{"formula": "one Mg atom on a free-standing pristine TaS2 monolayer with the trigonal prismatic 1H structure", "case": "where the atom settles on the sheet", "xc": "rev-vdW-DF2", "net atomic charge of Mg from Bader analysis [e]": 1.59, "Hirshfeld atomic spin moment, Mg [μ_B]": 0.00, "total magnetization [μ_B]": 0, "closest Mg–S distance [angstrom]": 2.35}
{"formula": "alpha-quartz O2Si", "case": "Mg_Si-V_O associate, charge -2, atom: Mg with 3 O at 1.90 Å, part of the defect", "xc": "r2SCAN", "remark": "the vacancy's electrons may be shared out unevenly", "net Bader charge on Mg in the ground state [e]": 1.64}
{"formula": "clean MgO(100) surface", "case": "surface Mg atom (bonded to 5 O, and to O of the adsorbate; 0.1 Å above the adsorbate-free surface's top heavy atom; one of 2 alike) beside reacted acetylacetone (enol) (split into C5H7O2 (on Mg) and H (on O)), adsorbed at a surface density of 0.71 × 10¹⁴ per cm²", "xc": "r2SCAN on r2SCAN+rVV10 geometries", "remark": "other products may be lower", "Mg Bader charge (ground state) [e]": 1.69, "Bader atomic charge q(Mg) in the core-hole final state, hole charge counted [e]": 2.30}
{"formula": "interstitial Mg in amorphous AlN", "case": "in charge state +2, mean value across supercells", "xc": "r2SCAN", "remark": "a learned potential made the glass", "Bader charge of Mg in the initial state of the migration [e]": 1.69, "initial-state total magnetic moment for migration [μ_B]": 0, "distance between Mg and the closest neighboring atom in the initial configuration for migration [angstrom]": 2.00, "lattice strain energy of the amorphous network before the migration jump [eV]": 2.13}
{"formula": "extra Mg atom in fluorosilicate glass (SiOF) with 7% F", "case": "net charge 0, mean of per-cell minimum-energy sites", "xc": "r2SCAN", "remark": "the glass is a bond-switching model", "net atomic charge of Mg from Bader analysis [e]": 1.75, "total magnetization [μ_B]": 0}
{"formula": "single Mg atom inserted into an amorphous SiN:H network with 20 at.% H", "case": "in charge state 0, mean value across supercells", "xc": "r2SCAN", "remark": "the glass is a bond-switching model", "Bader charge of magnesium (Mg) at the saddle point of the diffusion hop [e]": 1.52, "total magnetisation at the diffusion saddle point [μ_B]": 0, "nearest-neighbour distance of Mg at the migration saddle point [angstrom]": 1.88, "E_strain of the glass (transition state of migration) [eV]": 5.32}
{"formula": "Cu", "sg": "Fm-3m", "case": "Mg on Cu's site at the extrinsic stacking fault on (111)", "xc": "r2SCAN", "net atomic charge of Mg from Bader analysis, site nearest the fault plane [e]": 1.59, "dNN(Mg), site closest to fault plane [angstrom]": 2.575, "Bader charge of Mg far from the fault [e]": 1.59, "distance between Mg and its closest neighboring atom, far from the fault [angstrom]": 2.575, "defect relaxation volume away from the fault, in the bulk-like region [Å3]": 5.4}
{"formula": "Rh", "sg": "Fm-3m", "case": "substitutional Mg solute on the Rh site at a coherent (111) twin boundary", "xc": "r2SCAN", "net atomic charge of Mg from Bader analysis, site nearest the fault plane [e]": 1.62, "dNN(Mg), site closest to fault plane [angstrom]": 2.703, "Bader charge of Mg far from the fault [e]": 1.61, "distance between Mg and its closest neighboring atom, far from the fault [angstrom]": 2.695, "defect relaxation volume away from the fault, in the bulk-like region [Å3]": 1.6}